Computed values

Q: What does DFT-LDA give for Ce_Si (site 2 of 2) in alpha-Si3N4 (P31c) (substituted fraction x = 1/12)?
A: The ΔE_sub is 2.76 eV.

Q: What does MACE-MPA-0 (machine-learned potential) give for Sb_As (next to 3 Al and 1 Ga) in Ga4Al3BN4As4 (P3m1) (substituted fraction x = 1/8)?
A: The ΔE_sub is 1.62 eV.

Q: What does PET-OMat-S (machine-learned potential) give for Cl_Se (site 5 of 5) in Cd4Hg2SSe5 (P3m1) (substituted fraction x = 1/15)?
A: The ΔE_sub is -0.61 eV.

Q: What does DFT (PBE) give for Cd_Ga (site 1 of 3) in Ga6P3Sb2As (P1) (substituted fraction x = 1/18) (remark: doubtful)?
A: The ΔE_sub is 0.88 eV.

Q: What does PET-OMat-S (machine-learned potential) give for Ag_Ni in Ni-Cu-Al compound NiCuAl3 (P3m1) (substituted fraction x = 1/6)?
A: The ΔE_sub is 1.95 eV.

Q: What does PET-OMat-S (machine-learned potential) give for P_C (next to 3 Mo and 1 Si) in MoSiC2 (P63mc) (substituted fraction x = 1/16)?
A: The ΔE_sub is -0.86 eV.

Q: What does DFT (PBE) give for N_O (site 2 of 6) in Hf2ZrTiO8 (hafnium zirconium titanium oxide) (Pmm2) (substituted fraction x = 1/16)?
A: The ΔE_sub is 5.29 eV.

Q: What does PET-OMat-S (machine-learned potential) give for Cd substituting for In in Sc3InN4 (Pmmm) (1 in 4)?
A: The ΔE_sub is 1.35 eV.

Task: estimate the DFT-LDA result for P substituting for Se (next to 2 Sn and 1 Zr) in ZrSnSe4 (P2/m) (1 in 16) (remark: doubtful: it includes the strain energy of another functional's geometry).
Answer: ΔE_sub 1.63 eV

Task: estimate the MACE-MPA-0 (machine-learned potential) result for Te substituting for Sb in Al4P2AsSb (R3m) (1 in 4).
Answer: ΔE_sub -0.43 eV

Task: estimate the PBE+D3 result for Ag substituting for Sr in SrMgSe2 (R-3m) (under -1.5% of biaxial strain in the (0001) plane ({111} on the underlying cubic axes), 1 in 7) (remark: doubtful: it includes the strain energy of another functional's geometry).
Answer: ΔE_sub 4.07 eV

Q: What does MACE-MPA-0+D3(BJ) (machine-learned potential) give for Bi_Sn in Mg2SnSiN4 (C2) (substituted fraction x = 1/4)?
A: The ΔE_sub is 2.15 eV.